Ca6Pd5Ag (Cmmm) | DFT-PBEsol | N(E) within ~0.4 eV of EF: 0.344 states/eV per atom | VRH shear modulus G: 24.04 GPa | E_VRH: 63.59 GPa | Voigt-Reuss-Hill Poisson ratio ν_VRH: 0.322 | longitudinal acoustic velocity (polycrystalline average): 4.010 km/s | polycrystalline transverse sound velocity: 2.053 km/s